| Compound | Case | Theory | Shortest V–F bond length [Å] | Greatest distance from V to a bonded F atom [Å] | d(V–OH) [Å] | Shortest V–O(aqua) bond length [Å] | Longest V–OH2 bond length [Å] |
|---|---|---|---|---|---|---|---|
| [VF<sub>3</sub>(OH)(H<sub>2</sub>O)<sub>2</sub>]⁻ dissolved in water | six-coordinate distorted octahedral, triplet | B3LYP-D4/C-PCM with no outer waters | 1.907 | 1.937 | 1.900 | 2.196 | 2.267 |